Simulation summary

RPBE//r2SCAN+rVV10 run on initially unpassivated, dimerized silicon (100) in the buckled p(2×2) structure, after adsorbing 16.9 fluorine atoms per nm², removal of one surface atom as SiF2(g), in-plane supercell area: 1.18 nm2 (remark: not checked against measurements; a rebuilt layer, which a real surface needn't reach; an upper bound) finished: E_removal (easiest site found, any ligands from the surface) = 0.47 eV
rev-vdW-DF2//r2SCAN+rVV10 run on initially clean Cu(111) after adsorption of 4.6 F atoms per nm², removal of one surface atom as CuF2(g), in-plane supercell area: 0.66 nm2 (remark: not checked against measurements; an upper bound) finished: E_removal (easiest site found, any ligands from the surface) = 3.86 eV
r2SCAN+rVV10 run on pristine monoclinic HfO2(-111) slab after swapping 5.3 O atoms per nm² for 2 Br atoms each, removal of one surface atom as HfBr4(g), in-plane supercell area: 1.31 nm2 (remark: not checked against measurements; a rebuilt layer, which a real surface needn't reach; an upper bound) finished: E_removal (easiest site found, any ligands from the surface) = 2.73 eV
r2SCAN+rVV10 run on initially clean Al(111) after adsorption of 21.8 O atoms per nm², removal of one surface atom as AlO(g), in-plane supercell area: 0.83 nm2 (remark: not checked against measurements; a rebuilt layer, which a real surface needn't reach; an upper bound) finished: E_removal (easiest site found, any ligands from the surface) = 8.75 eV